| crystal | space group | theory | volume [Å³/atom] |
|---|---|---|---|
| LaAgMg3In2 | P-4m2 | WC | 24.7 |
| AgSr2LiAs2 | P-6m2 | r²SCAN+D4 | 24.2 |